compound & case & method & remark & result \\
\hline
the reaction Co(iPr-dad)2* → Co(CH3CH(CH3)NCHCNCH(CH3)CH3)(iPr-dad)* + H* on Si-terminated CoSi2(111) precovered with 6.1 H per nm² & 1.49 nm² cell, iPr-dad: 1,4-diisopropyl-1,4-diazabutadiene & optB88-vdW//rev-vdW-DF2 & the same calculation in rev-vdW-DF2 missed its lab check on clean surfaces' barriers; any barrier to entering the layer is left out & energy of the transition state relative to the gas-phase reactant -0.33 eV \\
(101)-oriented α-cristobalite SiO$_{2}$ with surface concentrations of 2.4 × 10¹⁴ OSi(CH3)3/cm² and 2.4 × 10¹⁴ OH/cm² & surface O atom (bonded to H and Si, and to Sn of the adsorbate; 3.3 Å below the adsorbate-free surface's top heavy atom) beside intact adsorbed SnCl4, coverage 0.61 × 10¹⁴ cm⁻² & r2SCAN ΔSCF on r2SCAN+rVV10 geometries & its lab check passed, but had no case like this; one of several forms of this termination & core-level O 1s binding energy (from the vacuum level of the adsorbate-free surface, calibrated to one measured line) 538.46 eV; core-level O 1s binding-energy shift (relative to the substrate's own line) 1.19 eV; initial-state part of the O 1s shift (relative to the substrate's own line) 1.28 eV; final-state (screening) part of the O 1s shift (relative to the substrate's own line) -0.09 eV \\
the reaction Rh(Cp)* → Rh(cyclo[CCHCHCHCH])* + H* on Al/Rh-terminated RhAl(110) precovered with 4.9 AlCl per nm² & 1.01 nm² cell & RPBE//rev-vdW-DF2 & this method puts whole depositions too far uphill; an adsorbed state may be short-lived & reaction energy (each species adsorbed separately) 1.11 eV \\
clean RuO$_{2}$(110) surface & etch step CH3F(g) → CH3 (on 1 Ru) + F (on 1 Ru) (CH3F breaking its C-F bond), 1.18 nm² surface cell & rev-vdW-DF2//r2SCAN+rVV10 & not checked against measurements; its electronic state is in doubt; r2SCAN+rVV10's magnetism here may be an artefact & activation barrier (from the adsorbed state) 1.40 eV; transition-state energy (relative to the separated reactants) 0.65 eV; reverse barrier 1.39 eV \\
silicon-rich a-SiN:H ([H] = 13 at.%, cell composition Si$_{52}$N$_{56}$H$_{16}$) & reaction Si-H + HCl → Si-Cl + H2 of one molecule with one Si-H bond, at one 1.48 Å bond picked for a low transition state, with the attacked Si bonded to 1 H and 3 N, and the leaving H to 1 Si, in the product & r2SCAN+rVV10 & the glass is a bond-switching model & distance from the attacked Si to the molecule's Cl 2.07 Å \\
Si dangling bond backed by two C and one O near the interface of SiO$_{2}$ on the (001) face of 3C-SiC & 0.8 Å into the 3C-SiC from interface 2, total charge 0, reaction: Si• + H2 → Si-H + H & HISS + transition-state theory with a kT/h prefactor & one path at one site in one model; the same calculation in HSE06 missed its lab check & log10 of the zero-point-corrected forward rate per second (at 125 °C) -1.6; log10 of the zero-point-corrected forward rate per second (at 400 °C) 4.6; log10 of the zero-point-corrected reverse rate per second (at 125 °C) 10.9; log10 of the zero-point-corrected reverse rate per second (at 400 °C) 11.9 \\
amorphous In2O3 & O atom (bonded to 4 In at 2.11 to 2.44 Å), defect-free, quenched sample 5 & r²SCAN & such values missed their lab check; a learned potential made the glass & quadrupole coupling C_Q of ¹⁷O -2.99 MHz; field-gradient asymmetry η 0.76 \\
H_i in a-In-Sn-O (In:Sn = 9:1) & structure 6, 153 atoms per cell & DD-PBE0 & a learned potential made the glass; not checked against measurements & transition level below conduction band (+1/-1, between each charge's most stable site, counting only the hydride at -1) -1.30 eV; transition level below conduction band (+1/-1, between each charge's most stable site) -0.81 eV \\